- Sn2Si3C2Ge3 (I-4m2), Ga substituting for Si (next to 4 C), 1 in 15: hybrid DFT (HSE06) electronic density of states near the Fermi level (within about 0.4 eV) 0.081 states/eV per atom
- Cu2Al, (10-10) film, about 11 Å thick ({211} on the underlying cubic axes): DFT-PBEsol electron work function 4.53 eV
- MgZn7S5Se3 (P3m1), neutral Se vacancy (site 2 of 3), 48-atom cell, from the pure elements: DFT (LDA) (remark: doubtful: it includes the strain energy of another functional's geometry) formation energy E_f 3.64 eV
- Ba2YHfO6 (Fm-3m), Mo substituting for Hf, 1 in 4: r2SCAN+rVV10 electronic density of states near the Fermi level (within about 0.4 eV) 0.539 states/eV per atom, degree of spin polarisation around E_F -30.06 %, total magnetic moment per cell 1.966 Bohr magnetons, maximum local spin moment 0.150 Bohr magnetons
- Bi2 I1 In1 S4 (C2/m, no. 12), (010) surface plane, 9.8 Å thin film: hybrid DFT (HSE06) surface energy 0.32 J m⁻²
- N3 Nb2 Ti1 (P-6m2, no. 187): BEEF-vdW (remark: doubtful: it includes the strain energy of another functional's geometry) formation energy from the elements -1.18 eV per atom
- Mo3WS4Se4 (Pm): HSE06+D3 mass per unit volume 6.686 g/cm3, mean distance to the closest neighbouring atom 2.422 Å, lattice parameter along the a axis 5.528 Å, unit-cell edge length b 3.200 Å, cell parameter along the c axis 12.86 Å, interaxial angle β in the conventional cell 90.06 degrees
- Al1 Mn2 Mo1, (110)-oriented film, ~8 Å thick: DFT-PBEsol net magnetization 0.53 μB per atom
- Ag1 S2 Se2 Y5 (C2/m, no. 12): DFT (r2SCAN) volume 23.3 A^3/atom
- In2 Ta1 Ti3 (P-3m1, no. 164), (11-20) surface plane, 9.3 Å thin film: HISS computed energy band gap 0.00 eV
- S1 Sb2 Se1 Te1, 2D form: optB86b-vdW (remark: doubtful) E_vac − E_VBM 5.68 eV
- O1 Sc2 Sn2 Ti2 (I4/mmm, no. 139), (100) surface plane, 8.2 Å thin film: HISS electron work function 3.95 eV
- In2 Pt1 Sc1 (Cmcm, no. 63), (001) surface plane, 11.4 Å thin film: DFT (r2SCAN) surface energy 1.28 J m⁻²
- Al2 Mg1 Se4 (I-42m, no. 121), As_Se, on 1 of 20 sublattice sites: DFT-PBEsol computed largest eigenvalue gap in the neighborhood of the Fermi level 1.046 eV, computed E_LUMO − E_HOMO 0.436 eV
- Zr4I8Br3Cl (Cm): rev-vdW-DF2 computed energy band gap 0.00 eV
- Ba1 O24 Sr7 Ti8 (Pm-3m, no. 221), La_Sr (site 3 of 3), on 1 of 7 sublattice sites: DFT (r2SCAN) lattice parameter along the a axis 7.854 Å, volumetric strain based on volume per atom 0.225 %
- Ag1 Pd3 Ti2 (P4/mmm, no. 123), neutral He_i, 24-atom supercell, referenced to the pure elements: BEEF-vdW (remark: doubtful: it includes the strain energy of another functional's geometry) formation energy E_f 3.85 eV
- SrPdNiSb2 (P4/nmm), neutral Ni vacancy, 30-atom cell: DFT (r2SCAN) mean radial shift ⟨Δr⟩ of the defect's first neighbours (negative if inward) 0.070 Å, largest displacement of a host atom 0.127 Å
- LiMgN (F-43m), (110) surface, 3.5 Å film: DFT-PBEsol E_vac − E_VBM 3.42 eV
- Al1 Ga1 In2 Sb4 (P-4m2, no. 115), Cd_In (site 2 of 3), on 1 of 8 sublattice sites: r2SCAN+D3(BJ) computed largest eigenvalue gap in the neighborhood of the Fermi level 0.403 eV, computed E_LUMO − E_HOMO 0.000 eV
- Ta3Al (Cmcm), (001) surface, 7.0 Å film: v2-sregTM electron work function 4.84 eV
- Pb4 S1 Se3 (Imm2, no. 44), Sb_Pb (site 2 of 3), on 1 of 16 sublattice sites: hybrid DFT (HSE06) computed largest eigenvalue gap in the neighborhood of the Fermi level 0.459 eV, computed E_LUMO − E_HOMO 0.000 eV
- Al2 Bi1 P1 (I-42d, no. 122): DFT-PBEsol K_0 62 GPa
- Mn2Co5Ni (I4/mmm), Li substituting for Mn, 1 in 8: r2SCAN+rVV10 energy of substitution 1.03 eV